Computed values

Calculations on the (0 1 0) face of monoclinic Ca2AlNbO6 (P21/c) (d_slab = 5.4 Å) with r2SCAN meta-GGA yield an electron affinity of 1.59 eV.